1. tetragonal ZnBeSi2P4 (I-4): AK13 hole mass (harmonic mean over directions) 0.369 m_e
2. orthorhombic Hf2CaBaO6 (Imm2): r²SCAN (remark: doubtful) hole mass (harmonic mean over directions) 0.954 m_e
3. Ca2TiGeO6 (Fm-3m): PBEsol (remark: doubtful) hole mass (harmonic mean over directions) 1.058 m_e
4. rhombohedral AcCsSSe (R3m): r²SCAN (remark: doubtful) hole mass (harmonic mean over directions) 0.999 m_e
5. As4Se4Br3Cl (Cm): r2SCAN+D3(BJ) hole mass (harmonic mean over directions) 0.814 m_e
6. CaTa2O6 (P4/mmm): r²SCAN (remark: doubtful) hole mass (harmonic mean over directions) 1.493 m_e
7. hexagonal NaRbS (P-6m2): MS2 hole mass (harmonic mean over directions) 1.003 m_e
8. monoclinic AlGaB2P4 (Cm): r²SCAN hole mass (harmonic mean over directions) 0.290 m_e
9. Sr2Ge (Fm-3m): LDA (remark: doubtful: the gap is so narrow that the bands may be inverted) hole mass (harmonic mean over directions) 0.469 m_e
10. monoclinic Be2Si2P3Bi (C2): PBEsol (remark: doubtful: the gap is so narrow that the bands may be inverted) hole mass (harmonic mean over directions) 0.313 m_e
11. orthorhombic IrCuSiS4 (Imma): SOGGA (remark: doubtful) hole mass (harmonic mean over directions) 0.918 m_e
12. hexagonal ZnRbSb (P6_3/mmc): r²SCAN hole mass (harmonic mean over directions) 0.119 m_e